HSE06 run on Al4CuAg2Pt in P3m1 finished: density of states within about 0.2 eV of the Fermi level = 0.151 states/eV per atom